Computed values

[DFT-r2SCAN] Ga3AlAs4 in Pmm2: lowest zone-center optical phonon frequency (negative if imaginary) = 75.65 cm-1, average κ_L at 300 K = 34.35 W m-1 K-1, directionally averaged lattice thermal conductivity at 300 K without isotope scattering = 34.96 W m-1 K-1
[DFT-r2SCAN] monoclinic Cr1 S4 Sc2 in C2/m: lowest zone-center optical phonon frequency (negative if imaginary) = 115.2 cm-1
[PET-OMat-S+D3(BJ) (machine-learned potential)] trigonal S2 Se1 Te1 Zn4 in P3m1: lowest zone-center optical phonon frequency (negative if imaginary) = 31.55 cm-1, average κ_L at 300 K = 7.458 W m-1 K-1, lattice contribution to the thermal conductivity normal to the c axis at 300 K = 8.606 W m-1 K-1, lattice thermal conductivity κ_L along c at 300 K = 5.162 W m-1 K-1, directionally averaged lattice thermal conductivity at 300 K without isotope scattering = 7.741 W m-1 K-1
[DFT-HSE06] Cd2SnO4 in Pbam, +1.2% biaxial strain in the (100) plane: lowest zone-center optical phonon frequency (negative if imaginary) = 72.86 cm-1
[DFT-r2SCAN] Hg2InAlBr4 in Cm: lowest zone-center optical phonon frequency (negative if imaginary) = 10.55 cm-1, average electronic part of the relative permittivity = 4.844, n_∞ (orientational average) = 2.201
[PET-MAD-S 1.6 (machine-learned potential)] orthorhombic Au1 Sr2 in Pnnm, (010) biaxial strain, ε_∥ = +2.4%, ε_⊥ = 0: lowest zone-center optical phonon frequency (negative if imaginary) = 30.37 cm-1
[optPBE-vdW] RbAuF6 in R-3m: lowest zone-center optical phonon frequency (negative if imaginary) = -59.30 cm-1
[DFT-PBEsol] tetragonal Ce1 Co1 Ge3 in I4mm, +1% strain along the [100] axis, no transverse cell relaxation: lowest zone-center optical phonon frequency (negative if imaginary) = 106.6 cm-1